4H-SiC, P at the Si position next to a Si vacancy, on the hexagonal site of Si and the quasi-cubic site of Si, net spin 2 μB at charge -1 and 1 μB at charge -2
functional: DD-r2SCAN + one-dimensional multiphonon theory with HSE06 coupling
remark: from an extrapolated curve; such values missed their lab check badly, and real capture can be far faster
direct multiphonon capture cross-section at 300 K (electron capture at charge -1): 1.5e-21 cm²